Calculated properties

* methyl-functionalized amorphous SiO2 (model of SiOCH) with 2.8 Si-CH3/nm² and 1.4 OH/nm², reaction O-H* + Ru(C6H6)(chd) → O-Ru(C6H6)(chd·H)* (Ru(C6H6)(chd) = (benzene)(1,3-cyclohexadiene)ruthenium), 1.45 nm² cell: ωB97M-V//r2SCAN+rVV10 (remark: not checked against measurements; one patch of a glass that a learned potential made; the slab may have a lower form) reaction energy with the products still adsorbed, referenced to the separated reactants -0.81 eV
* indium zinc oxide (amorphous, 5 In per 1 Zn), O atom (bonded to 2 In and 1 Zn; 3.03 Å from the defect) at an O vacancy holding one H (charge +1; as H on metal; the missing O was bonded to 4 In and 1 Zn; nearest metals Zn at 1.9 Å, In at 2.4 Å, In at 2.6 Å, In at 2.8 Å and In at 2.8 Å): r2SCAN (remark: not checked against measurements; a learned potential made the glass; without the cell's charged background, about 0.2 eV higher per unit of positive charge; with the core hole its sign may differ) initial-state oxygen 1s core-electron binding energy minus its mean value in the film without defects 0.12 eV, O 1s binding energy shift without final-state effects, relative to the same atom in the absence of the defect 0.20 eV